Simulation summary

magnesium-doped HfO2 in the polar Pca2_1 phase, Mg on 3.12% of cation sites with compensating V_O on 1.56% of O sites, (111) film biaxially strained by -2%, one Hf31MgO63 SQS, P reversal in 32 f.u., lowest path found, path unconstrained | HSE06 on r²SCAN+rVV10 geometries | calculated band gap E_g (at the transition state): 5.5 eV
wurtzite AlN doped with 8.33% Er on the cation sites, zero pressure, one Al44Er4N48 SQS | HSE06 (remark: this method missed its lab check; 4f levels left out) | calculated band gap E_g (counting any defect levels): 5.0 eV
anatase TiO2 with 1 Gd for Ti and 1 F for O in 8 formula units, lowest arrangement found, stress-free, space group Cm | r²SCAN+rVV10 (remark: not checked against measurements; 4f levels left out) | calculated band gap E_g: 2.5 eV
antipolar orthorhombic ZrO2 (Pbca) with 6.25 cat.% La, 3.12 cat.% Ge and charge-compensating oxygen vacancies (1.56% of O sites), zero pressure, one Zr29La2GeO63 SQS | GGA-PBEsol (remark: not checked against measurements) | calculated band gap E_g (counting any defect levels): 3.5 eV
(La, H) co-doped rutile TiO2 (1 Ti-site La and 1 interstitial H in 16 f.u.), energetically preferred among sampled configurations, mechanically free, P1 structure | r²SCAN+rVV10 (remark: not checked against measurements; the rutile cell is partly reconstructed; the rutile cell can't hold a distortion that may lower it) | calculated band gap E_g: 2.3 eV
antipolar o-HfO2 (Pbca) with 3.12% of cation sites occupied by Lu and 3.12% by Nb, zero pressure, one Hf30LuNbO64 SQS | LDA (remark: not checked against measurements) | calculated band gap E_g (counting any defect levels): 3.2 eV
strontium-doped HfO2 in the polar Pca2_1 phase, Sr on 3.12% of cation sites with compensating V_O on 1.56% of O sites, Hf31SrO63 SQS (one configuration), (111) film strained biaxially by -1%, collective polarization reversal with role reversal of polar and spacer layers | HSE06 on r²SCAN+rVV10 geometries | calculated band gap E_g (at the transition state): 5.6 eV